formula & symmetry & case & functional & remark & total spin magnetic moment of the cell [μB] & largest local spin magnetic moment μ$_{spin}$ [μB] \\
\hline
stannite Cu$_2$ZnSnSe$_4$ & - & Rh$_{\mathrm{Cu}}$ defect, 1 out of 8 & r2SCAN+rVV10 & doubtful: the moment doesn't fit the electron count, so bands are partly filled on this k-mesh & 1.006 & 0.582 \\
MgCdHg$_2$S$_4$ & #121 & Tl$_{\mathrm{Cd}}$ defect, 1 out of 8 & GAM & doubtful: the moment doesn't fit the electron count, so bands are partly filled on this k-mesh & 0.750 & 0.168 \\
cubic perovskite SrSiO$_3$ & - & Bi$_{\mathrm{Sr}}$ defect, 1 out of 8 & HSE06 & doubtful & 0.000 & 0.000 \\
Ga$_6$AlP$_5$As$_2$ & #8 & neutral V$_{\mathrm{As}}$ defect (site 2 of 2), periodic cell with 42 atoms & PBEsol+D3(BJ) & - & 0.995 & 0.138 \\
In3AlN4 & Pmm2 & neutral Al vacancy, 32-atom cell & mTASK & - & 3 & 0.608 \\
Rb2VF4 & I4/mmm & Ba substituting for Rb, 1 in 8 & DSH & doubtful & 0.000 & 2.503 \\
Co$_3$Se$_4$O$_{10}$Cl$_2$ & #12 & Cr$_{\mathrm{Co}}$ defect (site 2 of 2), 1 out of 6 & r2SCAN & - & 17 & 2.622 \\
Ba2La2NiTe2O12 & R-3 & neutral O vacancy (next to 1 Te), 38-atom cell & r2SCAN+rVV10 & - & 4 & 1.691 \\
zircon-type LuVO$_4$ & - & P$_{\mathrm{O}}$ defect, 12.5% P doping & r2SCAN & - & 1 & 0.391 \\
Ba$_5$Bi$_2$O$_2$ & #123 & Se$_{\mathrm{Bi}}$ defect (12-fold site), 1 out of 8 & PBEsol & doubtful: the moment doesn't fit the electron count, so bands are partly filled on this k-mesh & 0.524 & 0.008 \\
SrNi2TeO6 & R3 & neutral Ni vacancy (site 2 of 2), 40-atom cell & r2SCAN & - & 0.000 & 1.633 \\
Mg2TiO4 & P4122 & Mo substituting for Ti, 1 in 4 & LDA & - & 2 & 1.400 \\
Ga5Al3As7Sb & Pm & neutral As vacancy (site 4 of 7), 32-atom cell & HSE06 & doubtful & 0.500 & 0.057 \\
γ-GaSe & #160 & Fe$_{\mathrm{Se}}$ defect (site 2 of 2), 1 out of 14 & LDA & - & 2 & 2.667 \\
HfNAt & - & O$_{\mathrm{N}}$ defect in a sheet, 1 out of 8 & r2SCAN & doubtful & 0.333 & 0.022 \\
MgAl2O4 & Cmcm & Cd substituting for Al, 1 in 20 & HLE17 & - & 1.005 & 0.347 \\
Cs$_2$LiMnH$_6$ & #164 & O$_{\mathrm{H}}$ defect, 5.56% O doping & PBEsol & - & 7 & 2.463 \\
Be$_2$Zn$_2$STe$_3$ & #115 & In$_{\mathrm{Be}}$ defect, 1 out of 8 & PBEsol & doubtful & 0.090 & 0.016 \\
SrCaAl$_4$O$_8$ & #44 & N$_{\mathrm{O}}$ defect (site 1 of 3), 1 out of 24 & LDA & - & 1 & 0.693 \\
LiNiPO4 & Cmcm & Sb substituting for P, 1 in 6 & PBEsol & - & 12 & 1.605 \\
Fe3PtN & R-3m & O substituting for N, 1 in 7 & HSE06 & - & 66.75 & 3.354 \\
GdCuO$_2$ & #194 & Zr$_{\mathrm{Gd}}$ defect, 1 out of 8 & PBEsol & doubtful & 48.11 & 6.821 \\
orthorhombic CaGe$_2$O$_5$ & - & Au$_{\mathrm{Ca}}$ defect, 1 out of 4 & r2SCAN & - & 1 & 0.544 \\
SiC$_2$N$_4$ & #224 & W$_{\mathrm{Si}}$ defect, 1 out of 8 & r2SCAN & - & 2 & 0.748 \\